Simulation summary

With PBEsol+DMFT, we obtain for In2Rh (space group I4/mcm) a largest lasting moment of a d shell in the paramagnet of 0.053 μB, a largest instantaneous moment of a d shell of 1.143 μB and a mass enhancement of the quasiparticles of 1.056.

Calculations on PtTiS3Se (space group P3m1) with PBEsol+DMFT yield a largest lasting moment of a d shell in the paramagnet of 0.231 μB, a largest instantaneous moment of a d shell of 1.484 μB and a mass enhancement of the quasiparticles of 1.153.

With PBEsol+DMFT, we obtain for HfRuPdGa (space group I-4m2) a largest lasting moment of a d shell in the paramagnet of 0.027 μB, a largest instantaneous moment of a d shell of 1.448 μB and a mass enhancement of the quasiparticles of 1.060.

With PBEsol+DMFT, we obtain for FeInF6 (space group P-1) (ε_[11-20] = -0.5%, uniaxial) a largest lasting moment of a d shell in the paramagnet of 4.805 μB and a largest instantaneous moment of a d shell of 4.823 μB.

Calculations on TiW2Ta (space group C2/m) with PBEsol+DMFT yield a largest lasting moment of a d shell in the paramagnet of 0.223 μB, a largest instantaneous moment of a d shell of 1.605 μB and a mass enhancement of the quasiparticles of 1.086.

Calculations on MoV2TaC4 (space group R3m) with PBEsol+DMFT yield a largest lasting moment of a d shell in the paramagnet of 0.120 μB, a largest instantaneous moment of a d shell of 1.750 μB and a mass enhancement of the quasiparticles of 1.148.

With PBEsol+DMFT, we obtain for RuVO4 (space group Cmmm) a largest lasting moment of a d shell in the paramagnet of 0.391 μB, a largest instantaneous moment of a d shell of 1.497 μB and a mass enhancement of the quasiparticles of 1.412.

With PBEsol+DMFT, we obtain for Fe2Co3Ge (space group P-3m1) (-1% uniaxial strain along [0001]) a largest lasting moment of a d shell in the paramagnet of 2.569 μB and a largest instantaneous moment of a d shell of 2.772 μB.

Calculations on NbRhBa2O6 (space group Fm-3m) with PBEsol+DMFT yield a largest lasting moment of a d shell in the paramagnet of 0.005 μB and a largest instantaneous moment of a d shell of 1.382 μB.

Calculations on CuRhIr2 (space group P4mm) with PBEsol+DMFT yield a largest lasting moment of a d shell in the paramagnet of 0.074 μB, a largest instantaneous moment of a d shell of 1.253 μB and a mass enhancement of the quasiparticles of 1.055.

With PBEsol+DMFT, we obtain for NiAuMn (space group I4mm) (remark: not the ground state) a largest lasting moment of a d shell in the paramagnet of 3.729 μB and a largest instantaneous moment of a d shell of 3.847 μB.

Calculations on Ta2VC2 (space group R-3m) with PBEsol+DMFT yield a largest lasting moment of a d shell in the paramagnet of 0.107 μB, a largest instantaneous moment of a d shell of 1.750 μB and a mass enhancement of the quasiparticles of 1.096.

With PBEsol+DMFT, we obtain for Al3Ni2Nb (space group P4/mmm) a largest lasting moment of a d shell in the paramagnet of 0.066 μB, a largest instantaneous moment of a d shell of 1.716 μB and a mass enhancement of the quasiparticles of 1.136.

Calculations on Sc3CoN (space group Pm-3m) with PBEsol+DMFT yield a largest lasting moment of a d shell in the paramagnet of 0.862 μB, a largest instantaneous moment of a d shell of 1.640 μB and a mass enhancement of the quasiparticles of 1.520.

Calculations on PbMnAg2S4 (space group I-42m) with PBEsol+DMFT yield a largest lasting moment of a d shell in the paramagnet of 3.777 μB and a largest instantaneous moment of a d shell of 3.947 μB.

Calculations on CuAg2Fe (space group P4/mmm) with PBEsol+DMFT yield a largest lasting moment of a d shell in the paramagnet of 2.710 μB and a largest instantaneous moment of a d shell of 2.821 μB.

Calculations on SnAu2Mn2Mg (space group Imm2) with PBEsol+DMFT (remark: not the ground state) yield a largest lasting moment of a d shell in the paramagnet of 3.727 μB and a largest instantaneous moment of a d shell of 3.819 μB.

With PBEsol+DMFT, we obtain for Rh3TiSc2 (space group Cmmm) a largest lasting moment of a d shell in the paramagnet of 0.130 μB, a largest instantaneous moment of a d shell of 1.562 μB and a mass enhancement of the quasiparticles of 1.126.

With PBEsol+DMFT, we obtain for HfNbCN (space group I-4m2) a largest lasting moment of a d shell in the paramagnet of 0.069 μB, a largest instantaneous moment of a d shell of 1.638 μB and a mass enhancement of the quasiparticles of 1.060.

Calculations on HgPd3O6 (space group Cmmm) (in the Pd3ZnO6 lattice) with PBEsol+DMFT yield a largest lasting moment of a d shell in the paramagnet of 0.039 μB and a largest instantaneous moment of a d shell of 1.120 μB.

With PBEsol+DMFT, we obtain for MoW2B2 (space group P4/mbm) a largest lasting moment of a d shell in the paramagnet of 0.061 μB, a largest instantaneous moment of a d shell of 1.693 μB and a mass enhancement of the quasiparticles of 1.033.

With PBEsol+DMFT, we obtain for AgCoEr (space group Imma) (in the ErCoZn lattice) a largest lasting moment of a d shell in the paramagnet of 0.298 μB, a largest instantaneous moment of a d shell of 1.452 μB and a mass enhancement of the quasiparticles of 1.384.

Calculations on Mg4MnRu3Al4 (space group Immm) with PBEsol+DMFT yield a largest lasting moment of a d shell in the paramagnet of 2.906 μB and a largest instantaneous moment of a d shell of 3.138 μB.

Calculations on CrW2Si2C5 (space group P3m1) with PBEsol+DMFT yield a largest lasting moment of a d shell in the paramagnet of 1.013 μB, a largest instantaneous moment of a d shell of 2.115 μB and a mass enhancement of the quasiparticles of 1.693.

Calculations on IrMnHf2 (space group I4/mmm) with PBEsol+DMFT yield a largest lasting moment of a d shell in the paramagnet of 0.126 μB, a largest instantaneous moment of a d shell of 1.739 μB and a mass enhancement of the quasiparticles of 1.176.

Calculations on Nb2AsP (space group R3m) with PBEsol+DMFT yield a largest lasting moment of a d shell in the paramagnet of 0.159 μB, a largest instantaneous moment of a d shell of 1.742 μB and a mass enhancement of the quasiparticles of 1.114.

With PBEsol+DMFT, we obtain for VTeSe (space group P2/m) a largest lasting moment of a d shell in the paramagnet of 1.016 μB, a largest instantaneous moment of a d shell of 2.077 μB and a mass enhancement of the quasiparticles of 1.828.

Calculations on H4CuO2Br2 (space group C2/m) with PBEsol+DMFT (remark: not the ground state) yield a largest lasting moment of a d shell in the paramagnet of 0.899 μB and a largest instantaneous moment of a d shell of 0.956 μB.

With PBEsol+DMFT, we obtain for Mn2YSi2 (space group Fmmm) a largest lasting moment of a d shell in the paramagnet of 2.121 μB and a largest instantaneous moment of a d shell of 2.723 μB.

With PBEsol+DMFT, we obtain for Mo2MnVPt4 (space group Cmmm) a largest lasting moment of a d shell in the paramagnet of 3.096 μB and a largest instantaneous moment of a d shell of 3.390 μB.

Calculations on MoCu2 (space group Cmcm) (on the lattice of TiCu2) with PBEsol+DMFT yield a largest lasting moment of a d shell in the paramagnet of 0.250 μB, a largest instantaneous moment of a d shell of 1.810 μB and a mass enhancement of the quasiparticles of 1.155.

Calculations on LiPtTi4 (space group P4/mmm) (-2.4% (110) biaxial strain) with PBEsol+DMFT yield a largest lasting moment of a d shell in the paramagnet of 0.111 μB, a largest instantaneous moment of a d shell of 1.714 μB and a mass enhancement of the quasiparticles of 1.158.